DFT results

r²SCAN ΔSCF on r²SCAN+rVV10 geometries gives a C atom (in C3H9Si; bonded to 3 H and Si; one of 3 alike) of the adsorbed product of the step SiMe3(NMe2) → SiMe3* + NMe2* on bare Pd(111) (coverage 0.95 per nm²) (remark: its lab check passed, but had no case like this; the product may have lower forms) a C 1s binding energy (referenced to the Fermi level, calibrated to one measured line) of 283.39 eV. PBE0-D3(BJ)//ωB97X-D3(BJ) predicts that gaseous Si(allyl)Me3 (name: (allyl)trimethylsilane) (remark: not checked against measurements) has a vertical ionization potential of 8.70 eV and an adiabatic ionization potential of 8.03 eV. ωB97M-V//ωB97X-D3(BJ) predicts that the gas-phase dissociation Ru(allyl)I → RuI + allyl (remark: not checked against measurements) has a bond dissociation energy (BDE) at 0 K of 2.94 eV. HSE06-D3(BJ)//r²SCAN+rVV10 gives the etch step (*Si)Si(OH)3 + H2O(g) + H2O(g) → *SiH + H2O(g) + Si(OH)4(g) (H2O breaking the last Si-Si back bond, with a second H2O as the proton's relay; once the site has reacted with 2 H2O) on dimerized Si0.5Ge0.5(100)-(2×1) with all dimer atoms singly capped by hydrogen (Si site with initial bond lengths Si–O 1.63, 1.64, 1.65 Å and Si–Si 2.36 Å, 2.36 Å bond cleaved, 1.22 nm² cell) (remark: its k-points omit Γ, so the gap may be too wide; one random arrangement of the alloy) a computed E_gap (thin slab, incl. surface states, before reaction) of 2.19 eV, an energy of the highest occupied state of the initial slab, referenced to vacuum of -5.43 eV and a slab LUMO energy vs. vacuum before the reaction step of -3.24 eV. harmonic transition-state theory on r²SCAN+rVV10//rev-vdW-DF2 gives the elementary step NBN* + * → BN* + N* on Mo(110) (remark: the same calculation in rev-vdW-DF2 missed its lab check on barriers) a log10 k_fwd (s⁻¹) at 200 °C of 2.5, a log10 k_fwd (s⁻¹) at 300 °C of 4.4, a log10 k_fwd (s⁻¹) at 400 °C of 5.7 and a log10 kb (s⁻¹ per site, unit coverages) at 300 °C of 1.6. GGA-PBEsol predicts that randomly located hydrogen interstitial defects (H_i) in TiSi2 (Fddd) (N_defects/N_sites = 6.2/100) has a typical nearest-neighbour H–H separation of 3.10 Å, a typical dNN(H→Ti) of 1.82 Å, a typical dNN(H→Si) of 1.79 Å, a typical nearest-neighbour Ti–Ti separation of 3.18 Å, a typical dNN(Ti→Si) of 2.53 Å and a typical nearest-neighbour Si–Si separation of 2.51 Å. PBEsol on HSE06 geometries gives a hydrogen–fluorine defect pair (H_{i}–F_{O}) in alpha-Al2O3 (R-3c) (charge -1, spin 1/2, about C1 symmetry, nucleus: O with 4 Al at 1.84 to 2.13 Å, 2.13 Å from the atom with the most spin) (remark: this charge is never the stable one) a Fermi contact hyperfine coupling a_iso of ¹⁷O of -90.4 MHz, an anisotropic part b of the ¹⁷O hyperfine interaction (A∥ = a_iso + 2b) of -5.20 MHz, an eQV_zz/h at the ¹⁷O nucleus of 2.34 MHz and a site spin magnetisation (Voronoi-cell integration) of 0.053 electrons. RPBE + harmonic transition-state theory on rescaled r²SCAN geometries and vibrations gives sulfur hopping between interstitial positions in CuAl2 (I4/mcm) (parallel to [001] (fastest direction), S2 pressure of 1 bar, dilute-solution approximation, ignoring compound precipitation) (remark: not checked against measurements) a log10 permeability in atoms/(m·s) at 100 °C of 4.5, a log10 permeability in atoms/(m·s) at 400 °C of 10.3 and a log10 permeability in atoms/(m·s) at 800 °C of 13.1. HSE06 ΔSCF on r²SCAN+rVV10 geometries predicts that a Cl atom (in Cl3Hf; bonded to Hf; Cl-Hf 2.35 Å; one of 2 alike) of the adsorbed product of the step O-H* + HfCl4 → O-HfCl3* + HCl on hydroxylated anatase TiO2(001), with 4.7 terminal OH per nm² (coverage 0.78 per nm²) (remark: not checked against measurements; the real surface's full reconstruction is left out; the product may have lower forms) has a Cl 2p3/2 binding energy shift relative to Cl bonded to Hf in gas-phase HfCl4 of -2.31 eV. HSE06 ΔSCF on r²SCAN geometries predicts that Ga on Si's site in beta-Si3N4 (P63/m) (charge -1, atom: N with 2 Si at 1.68 Å and 1 Ga at 1.88 Å, 1.9 Å from the defect) (remark: such values missed their lab check) has a N 1s core-level shift relative to the same site in the perfect crystal of -1.33 eV and a N 1s XPS chemical shift vs. the mean of all nitrogen sites in the defect-free crystal of -1.23 eV. r²SCAN-D4//ωB97X-D3(BJ) predicts that gaseous Mo(O2CH)⁻ (septet, anion of: (formato)molybdenum) (remark: a ground state's spin is unsure) has an electronic energy of the S = 2 state relative to the S = 3 state of 0.34 eV. transition-state theory with Eckart tunneling on PW6B95-D3(BJ)//ωB97X-D3(BJ) gives the gas-phase reaction Si(CH3)3(OCH3) + Si(NH2)(OSiH3)3 → Si(CH3)3(NH2) + Si(OCH3)(OSiH3)3 (second reactant: a molecular model of an amino group on oxide; surface modeled: silicon oxynitride) (remark: not checked against measurements) a log10 of the bimolecular rate constant in cm³/(molecule·s) at 100 °C (high-pressure limit) of -29.8, a log10 of the bimolecular rate constant in cm³/(molecule·s) at 200 °C (high-pressure limit) of -27.5, a log10 of the bimolecular rate constant in cm³/(molecule·s) at 300 °C (high-pressure limit) of -25.9 and a log10 of the bimolecular rate constant in cm³/(molecule·s) at 400 °C (high-pressure limit) of -24.8. r²SCAN+rVV10 gives ZnO in the flat-layer P6_3/mmc-type hexagonal structure (planarity imposed), 33.3% of cation sites occupied by Mg (epitaxial constraint: wurtzite-phase (0001), biaxial strain +1%, single quasirandom configuration, Zn32Mg16O48) (remark: not checked against measurements) an a of 3.271 Å and a c-axis length of 4.609 Å. dielectric-dependent range-separated hybrid r²SCAN gives the Ru adatom defect in free-standing monolayer h-BN (remark: the conduction band edge is a weakly bound state; such values missed their lab check) a (1+/0) thermodynamic transition level below the conduction band edge of 5.13 eV and a (0/1−) thermodynamic transition level below the conduction band edge of 1.61 eV. HSE06 on r²SCAN geometries predicts that an In atom (bonded to 6 O; 2.90 Å from the defect) at interstitial H (charge -1; as H on metal; nearest metals In at 1.8 Å, In at 2.0 Å, In at 2.9 Å, In at 2.9 Å and In at 3.0 Å) in In-Zn-O in the amorphous phase (In:Zn at. ratio 1:1) (remark: such values missed their lab check, which had only other elements; a learned potential made the glass; usually not the lowest form at this charge) has an indium-115 quadrupolar coupling C_Q of 122 MHz. r²SCAN+rVV10 predicts that wz-GaN with a cation-site Lu concentration of 16.7% ((0001) film, -2% biaxial strain, Ga40Lu8N48 SQS cell, homogeneous polarization switching via the h-BN-like structure) (remark: this method missed its lab check; real films switch at far lower fields) has an intrinsic Ec from the steepest slope of the path (forward) of 46.2 MV/cm and an ideal coercive field from the steepest point of the switching energy profile, backward of 45.3 MV/cm. CCSD(T)//PBE0-D3(BJ) gives the gas-phase reaction VOCl3 → VCl3 + O (remark: not checked against measurements; the program warned about an electronic state) a bond dissociation enthalpy, ΔH_298 of 571.4 kJ/mol. scalar-relativistic r²SCAN predicts that an isolated neutral Mg–Si atom pair (screened-to-unscreened ratio of the internuclear potential, for the lowest state found) (remark: not checked against measurements) has an interatomic screening function at 0.35 Å separation of 0.161, an interatomic screening function at 0.4 Å separation of 0.134, an interatomic screening function at 0.45 Å separation of 0.115, an interatomic screening function at 0.5 Å separation of 0.101, an interatomic screening function at 0.6 Å separation of 0.0715 and an interatomic screening function at 0.7 Å separation of 0.0489. r²SCAN+rVV10 predicts that the ligand transfer F* + HCl → Cl* + HF, which hands Cl to a top Si atom (originally bonded to 3 O and 1 F) on amorphous SiO2 with 4.1×10¹⁴ F atoms/cm² (1.45 nm² supercell) (remark: this method missed its lab check on barriers; one patch of a glass that a learned potential made) has an activation barrier relative to the adsorbed state of 1.86 eV, a transition-state energy vs. reactants at infinite separation of 1.58 eV, an energy barrier of the back reaction from the adsorbed products of 1.34 eV and an effective barrier including desorption, defined as the largest rise from any state to a later state of 1.86 eV. r²SCAN predicts that silicon at the coincidence-lattice interface of molybdenum (110) with the nitrogen-terminated (111) face of TiN (substitution at the most compressed Mo site, coverage one solute per 0.98 nm², 14 and 13 surface cells matched, relative rotation 0.8°, TiN strained 0.2% and -2.7%) (remark: not checked against measurements; an idealized interface, with no sites tried inside the TiN) has a dopant or impurity segregation energy, bulk Mo substitutional site as zero (negative if trapped) of 1.87 eV. r²SCAN+rVV10 predicts that a surface Co atom (bonded to 9 Co, and to Cl of the adsorbate; 0.1 Å above the adsorbate-free surface's top heavy atom; one of 6 alike) beside intact adsorbed MoCl5 on pristine Co(0001) (areal coverage of 1.19 per square nanometer) (remark: at best metastable, as a reacted form is lower) has a length of the shortest cobalt–cobalt bond of 2.41 Å, a maximum Co–Co bond length of 2.51 Å and a Co–Cl bond length to the adsorbate of 2.57 Å. r²SCAN-D4//ωB97X-D3(BJ) predicts that the gas-phase dissociation Sb(SiH3) → Sb + SiH3 (remark: not checked against measurements) has a bond dissociation energy (BDE) at 0 K of 2.16 eV. RPBE//r²SCAN+rVV10 predicts that the etch step (*Ge)2GeF2 + F2(g) → (*Ge)GeF3 + *GeF (F2 breaking the Ge-Ge back bond; once the site has reacted with 1 HF) on Ge(100)-(2×1), with one H on each dimer atom (1.28 nm² cell) (remark: not checked against measurements) has a reaction energy ΔEr (product relative to isolated reactants) of -5.18 eV and a net energy change from non-interacting reactants to product at the preferred site among those tested of -5.41 eV. r²SCAN predicts that an In atom (bonded to 6 O; 2.85 Å from the defect) at interstitial H (charge +1; as a hydroxyl; nearest metals Zn at 2.7 Å, In at 2.7 Å, In at 2.9 Å, Zn at 3.0 Å and In at 3.2 Å) in In-Zn-O in the amorphous phase (In:Zn at. ratio 2:1) (remark: not checked against measurements; a learned potential made the glass; without the cell's charged background, about 0.2 eV higher per unit of positive charge; with the core hole its sign may differ) has an initial-state In 1s core-level binding energy shift relative to the In average in the defect-free film of -0.12 eV and an In 1s binding energy shift without final-state effects, relative to the same atom in the absence of the defect of -0.08 eV.